DFT results

Formula & Space group & Method & Result \\
\hline
Hf2W4Al3C3 & C2/c & DFT-r2SCAN & number of electrons in occupied 2p states per C atom 3.2; EF-referenced center of mass of the occupied C 2p partial DOS -5.51 eV \\
La2Ni2Si & Immm & DFT-r2SCAN & number of electrons in occupied 3p states per Si atom 3.0; EF-referenced center of mass of the occupied Si 3p partial DOS -2.83 eV \\
AuCu14Ga & Amm2 & DFT-r2SCAN & number of electrons in occupied 4p states per Ga atom 2.9; EF-referenced center of mass of the occupied Ga 4p partial DOS -4.42 eV \\
Fe2Ge2Th & I4/mmm & DFT-r2SCAN & number of electrons in occupied 4s states per Ge atom 1.3; EF-referenced center of mass of the occupied Ge 4s partial DOS -9.42 eV; number of electrons in occupied 4p states per Ge atom 3.1; EF-referenced center of mass of the occupied Ge 4p partial DOS -3.47 eV \\